Computed values

[LAK on r2SCAN geometries] Ia-3 phase of In2O3 with tungsten incorporated at 3.12% of its indium sites (9.5×10²⁰ dopants per cm³), neutral impurity under periodic boundary conditions, site surrounded by 6 O, site-symmetry group 2, cell held at the undoped r2SCAN lattice, without spin-orbit coupling (remark: not checked against measurements; another form is close in energy, and other methods may prefer it): EF relative to the CB edge (undoped host, rigid bands, equal number of added electrons) = 1.172 eV, Fermi-level density of states N(EF) for the same number of electrons in rigid host bands = 1.6e+21 per eV per cm³
[RPBE on rescaled rev-vdW-DF2 geometries] Mo in place of one Al atom in the top plane of the Al/Ni-terminated NiAl(110) surface (remark: the same calculation in rev-vdW-DF2 missed its lab check on pure metals): formation energy of substitutional Mo on the Al site (referenced to the elemental solids) = 2.29 eV, solute segregation energy (zero at the corresponding site 4.2 Å deep, negative where this site is more stable) = 0.06 eV
[PBE0-D3(BJ)] gas-phase reaction W(PF3)4 → W(PF3)3 + PF3: d(W-P) to the leaving ligand in the reactant = 2.339 angstrom, total Mayer-Wiberg bond order to the leaving ligand = 0.78, relaxed force constant of the breaking bond = 183 N/m, q_Bader(LG), reactant (LG = leaving group) = -0.15 e, electronic bond dissociation energy without fragment relaxation = 211 kJ mol⁻¹
[B3LYP-D4/C-PCM] the first intermediate in the aqueous cleavage of the Si-N bond of Si(OSiH3)3-NHSiH3 (a cluster model of silicon oxynitride) by OH⁻, 3 further explicit waters, etchant at 1 mol/L, associative path; at this point: adduct: distance between the central Si and the leaving N = 1.752 angstrom